Simulation summary

[MACE-MPA-0 (machine-learned potential)] W₁₄TiHf (Cmmm, orthorhombic), neutral vacancy on the W sublattice (site 3 of 6), 32-atom cell, μi = μi(pure element): defect formation energy = 2.8 eV